Calculated properties

Crystal; Space group; Functional; Result
C4H2O4N2; P21/c, No. 14; DFT-HSE06; calculated electronic band gap 3.78 eV
NZP-type SrZr4(PO4)6; -; r²SCAN shifted to the HSE06 gap; "real part of the refractive index at 589 nm with the electric field perpendicular to c 1.67; n (E ∥ c, λ = 589 nm) 1.69"